Computed values

| compound | system | method | remark | C_Q (e²qQ/h) of ¹⁷O [MHz] |
|---|---|---|---|---|
| amorphous InGaZnO4 cooled from the melt at 270 K/ps | O atom (bonded to 1 In, 1 Ga and 2 Zn; 3.49 Å from the defect) at interstitial H (charge -1; as a hydroxyl; nearest metals Ga at 2.5 Å, In at 2.7 Å, Zn at 3.0 Å, In at 3.4 Å and In at 3.5 Å) | HSE06 on r2SCAN geometries | such values missed their lab check; a learned potential made the glass; it may ionize in a larger cell; metals trap two of the electrons, and in HSE06 such forms are almost never as stable as charge +1; the sign means little, as η is near 1 | -3.55 |